Simulation summary

Si3H8 on MnP-type RhSi(011) (axes b < a < c), Si termination, precovered with 10.1 F per nm², 1.58 nm² surface supercell by rev-vdW-DF2 (remark: the surface itself rearranges; the layer rearranges into a lower form than its reference; the layer has a lower arrangement that the search missed; may include a further rebuilding of the surface) → shortest bond from adsorbate H to surface Rh 1.88 Å, longest Si-H bond length within the adsorbate 1.58 Å, longest Si-Si bond length within the adsorbate 2.36 Å